First-principles data

HSE06 on r2SCAN geometries gives an In atom (bonded to 5 O; 3.93 Å from the defect) at interstitial H (charge -1; as a hydroxyl; nearest metals Zn at 2.5 Å, Zn at 2.6 Å, Zn at 2.6 Å, In at 2.7 Å and In at 2.8 Å) in amorphous In-Zn-O with In:Zn = 2:1 (remark: such values missed their lab check, which had only other elements; a learned potential made the glass; it may ionize in a larger cell; metals trap two of the electrons, and in HSE06 such forms are almost never as stable as charge +1) a C_Q(¹¹⁵In) of -210 MHz.
LAK on r2SCAN geometries predicts that an In atom (bonded to 6 O at 2.16 to 2.24 Å) in amorphous In-Zn-O with In:Zn = 5:1 (no defects, quench #7) (remark: such values missed their lab check, which had only other elements; a learned potential made the glass) has a C_Q(¹¹⁵In) of -129 MHz.